Computed values

| Compound | Space group | Functional | Frequency of the lowest Γ-point optical mode (negative values denote imaginary frequencies) [cm-1] |
|---|---|---|---|
| Mg4ZnSe5 | R3m, no. 160 | PET-OMAD-S (machine-learned potential) | 27.39 |
| Gd4BiSbC4 | P4/mmm, no. 123 | MACE-MPA-0 (machine-learned potential) | -329.4 |